When a Se_Sb (q = 0) center (site 1 of 2) in K2Sb2SeTe3 [No. 1] (simulation box of 32 atoms) is calculated with r2SCAN, the net spin moment of the cell is 1 μB and the largest spin moment on one atom is 0.232 μB.
We ran LDA on Cs2H6Si [No. 225] and found that its hole mass (harmonic mean over directions) is 1.704 m_e.
When BiLuO4 [No. 13] is calculated with PBEsol, the volume is 12.5 Å³ per atom.
We ran rVV10 on GeRhTe3 [No. 148] (remark: doubtful: it relaxed to a cell whose proportions differ from the given one's by over 8%) and found that its lowest optical phonon at the zone centre (negative if imaginary) is 39.73 cm⁻¹.
When a Si_Ti center in O4Sn2Ti [No. 135] (1-in-4 replacement) is calculated with SevenNet-0 (machine-learned potential), the substitution energy is 1.86 eV.
We ran r²SCAN+D3(BJ)-ATM on the (11-20) Ba4GeSi surface [No. 166] (5.5 Å thick film) and found that its surface energy is 0.50 J/m².
When the (010) surface of Sc3GaAlN5 [Imm2] (4.4 Å film) is calculated with vdW-DF-cx, the ionization potential is 3.85 eV.
We ran PBEsol on the (100) GePd2Si surface [No. 4] (14.8 Å thick film) and found that its work function is 4.64 eV.
When a N_O center (site 3 of 5) in CrMgO4 [No. 12] (1-in-32 replacement) is calculated with r2SCAN, the calculated widest gap near the Fermi level is 1.323 eV and the calculated gap between filled and empty levels is 1.323 eV.
We ran PBEsol on a Cu_Ru center in BP2Ru3Sc3 [No. 189] (doped with 11.1% copper) and found that its density of states within about 0.4 eV of the Fermi level is 0.360 states/eV per atom.
We ran HISS on the (100) Bi2CoLa4 surface [No. 139] (5.0 Å thick film) and found that its calculated band gap is 0.00 eV.
When a Ni_Sb center (3-fold site) in AsS2Sb2 [No. 12] (1-in-12 replacement) is calculated with vdW-DF-cx (remark: doubtful: it includes the strain energy of another functional's geometry), the substitution energy is 1.71 eV.